Simulation summary

Q: What does SevenNet-0 (machine-learned potential) give for Nb<sub>9</sub>Fe<sub>2</sub>Ru (space group C2/m) (+2% (001) biaxial strain, out-of-plane dimension fixed)?
A: The lowest Γ-point phonon frequency excluding acoustic modes (imaginary reported as negative) is 24.13 cm⁻¹.

Q: What does r2SCAN meta-GGA give for Lu2Hf2O5Se2 (space group I4/mmm)?
A: The lowest Γ-point phonon frequency excluding acoustic modes (imaginary reported as negative) is 46.60 cm⁻¹, the average high-frequency dielectric constant is 5.296, the n<sub>∞</sub> (orientational average) is 2.301 and the Δn (n<sub>e</sub> − n<sub>o</sub>) is -0.102.

Task: estimate the r2SCAN meta-GGA result for HCdOF (space group Pnma).
Answer: lowest Γ-point phonon frequency excluding acoustic modes (imaginary reported as negative) 43.07 cm⁻¹

Task: estimate the rVV10 result for carbon ditelluride (space group Pa-3) (pressure: 6 GPa).
Answer: lowest Γ-point phonon frequency excluding acoustic modes (imaginary reported as negative) 29.36 cm⁻¹

Task: estimate the PET-OMat-S+D3(BJ) (machine-learned potential) result for γ-InSe (space group R3m) (at 3 GPa).
Answer: lowest Γ-point phonon frequency excluding acoustic modes (imaginary reported as negative) 45.76 cm⁻¹

Q: What does PET-OMat-S (machine-learned potential) give for Rb<sub>2</sub>NaGaI<sub>4</sub> (space group P2/m)?
A: The lowest Γ-point phonon frequency excluding acoustic modes (imaginary reported as negative) is 27.04 cm⁻¹.

Q: What does PET-OMAD-S (machine-learned potential) give for Cu2IrHg (space group P4/mmm) (on the lattice of Cu2IrZn)?
A: The lowest Γ-point phonon frequency excluding acoustic modes (imaginary reported as negative) is 101.3 cm⁻¹.

Q: What does HSE06 hybrid DFT give for BaPtZn (space group P6<sub>3</sub>/mmc)?
A: The lowest Γ-point phonon frequency excluding acoustic modes (imaginary reported as negative) is 47.64 cm⁻¹.

Q: What does optB88-vdW give for HfIrPtAu (space group Pmmm)?
A: The lowest Γ-point phonon frequency excluding acoustic modes (imaginary reported as negative) is 93.26 cm⁻¹.

Q: What does r2SCAN meta-GGA give for K<sub>2</sub>LiInBr<sub>2</sub>Cl<sub>4</sub> (space group P1)?
A: The lowest Γ-point phonon frequency excluding acoustic modes (imaginary reported as negative) is 27.65 cm⁻¹, the average high-frequency dielectric constant is 2.450 and the n<sub>∞</sub> (orientational average) is 1.565.

Task: estimate the PBEsol+SOC result for Fr<sub>2</sub>TlScCl<sub>6</sub> (space group Fm-3m).
Answer: lowest Γ-point phonon frequency excluding acoustic modes (imaginary reported as negative) -29.67 cm⁻¹

Q: What does MACE-MPA-0 (machine-learned potential) give for ordered ZnS<sub>0.4</sub>Se<sub>0.4</sub>Te<sub>0.2</sub> (space group R3m)?
A: The lowest Γ-point phonon frequency excluding acoustic modes (imaginary reported as negative) is 32.16 cm⁻¹.